Computed values

Crystal & Space group & Case & Functional & Remark & Result \\
\hline
InGaZnO$_4$ & P2/m, No. 10 & Si-O pair (Si$_{Ga}$–O$_{i}$), Ga and Zn ordered in rows, charge 0, spin 1/2, about C1 symmetry, nucleus: In with 6 O at 2.14 to 2.26 Å, 3.59 Å from the atom with the most spin & r2SCAN on HSE06 geometries & this charge is never the stable one & N↑ − N↓ in the atom's Voronoi cell 0.000 electrons \\
AlMe2Cl adsorbed on α-cristobalite SiO2(101) with 4.9 Si-CH3 per nm² & - & coverage 0.61 per nm², intact & r2SCAN+rVV10 & - & Q$_{Bader}$(adsorbate), net 0.03 e; adsorbate-induced shift of the vacuum level 0.54 eV \\
amorphous HfO2 with 6.7 OH per nm² & - & reaction FC6H4NH2 → FC6H4NH2* (which only swaps a proton with the surface), 1.19 nm² cell, gas at 10 Pa & transition-state theory on ωB97M-V//r2SCAN+rVV10 & r2SCAN+rVV10 missed its lab check on sticking probabilities; a lower path may exist; one patch of a glass that a learned potential made; the saddle may be that of another motion; the step only swaps a proton, and leaves the molecule whole & Arrhenius activation energy at 250 °C, relative to the adsorbed state 1.20 eV; base-10 logarithm of the unimolecular rate constant from the adsorbed state in s⁻¹ at 250 °C 1.5; log10 of the forward rate per site in s⁻¹ at 250 °C, ignoring the reverse reaction 0.7 \\